Computed values

formula, system, method, remark, a_iso(¹¹⁹Sn) [MHz], axial component b of the tin-119 hyperfine tensor (A∥ = A_iso + 2b) [MHz]
tetragonal rutile O2Sn, "Ga–vacancy complex (Ga_Sn–V_O), charge +2, spin 1/2, about Cs symmetry, nucleus: Sn with 6 O at 2.02 to 2.20 Å, 2.2 Å from the atom with the most spin", hybrid DFT (HSE06), the isotropic part lacks core polarization, 118, 6.20